First-principles data

Si3N4/Al0.25Ga0.75N system (polar Al0.25Ga0.75N orientations), N atom (bonded to 2 Al at 1.90 to 1.96 Å and 2 Ga at 1.92 to 1.95 Å; 2.3 Å from the defect's centre; 5.9 Å into the Al0.25Ga0.75N from the interface at the N face (000-1) of Al0.25Ga0.75N) at interstitial H (charge -1; 4.6 Å into the Al0.25Ga0.75N from the interface at the N face (000-1) of Al0.25Ga0.75N) in a stack / r2SCAN ΔSCF on HSE06 geometries (remark: atoms' shifts narrowly missed their lab check; one small model of the interface) / N 1s binding energy minus its average over interior sites of the Al0.25Ga0.75N without the defect: -0.69 eV
hydroxylated m-ZrO2(001) slab with 7.5 bridge-bonded OH per nm² of surface, N atom (in C9H24N3Zr; bonded to 2 C and Zr; one of 2 alike) of the adsorbed product of the step O-H* + Zr(NEtMe)4 → O-Zr(NEtMe)3* + HNEtMe, coverage 0.93 per nm² / r2SCAN ΔSCF on r2SCAN+rVV10 geometries (remark: not checked against measurements; the product may have lower forms) / N 1s core-level shift with respect to N bound to 2 C and Zr in gaseous Zr(NEtMe)4: -0.36 eV / initial-state part of the N 1s shift (relative to N bonded to 2 C and Zr in gaseous Zr(NEtMe)4): 0.52 eV / final-state (screening) part of the N 1s shift (relative to N bonded to 2 C and Zr in gaseous Zr(NEtMe)4): -0.88 eV
clean NiSi(010) (Pnma setting, b the shortest axis), N atom (bonded to H and 2 Si, and to Si of the surface) of intact adsorbed SiMe3(NHSiMe3), coverage 0.44 per nm² / PBEsol ΔSCF on r2SCAN+rVV10 geometries (remark: not checked against measurements; the thin slab distorts; the surface is metastable, as it has a lower form; at best metastable, as a reacted form is lower) / core-level N 1s binding-energy shift (relative to N bonded to H and 2 Si in gaseous SiMe3(NHSiMe3), after adding the adsorbate-free surface's work function): 1.02 eV
hydroxylated m-HfO2(001) slab with 7.6 bridge-bonded OH per nm² of surface, N atom (in C8H26N4Zr; bonded to H, 2 C and Zr; donating an H bond to O; one of 2 alike) of reacted Zr(NMe2)4 (turned into C8H26N4Zr (with H2 from the slab, on O)), coverage 0.95 per nm² / HSE06 ΔSCF on r2SCAN+rVV10 geometries (remark: not checked against measurements; other products may be lower) / N 1s core-level shift relative to N bonded to 2 C and Zr in gas-phase Zr(NMe2)4: 1.78 eV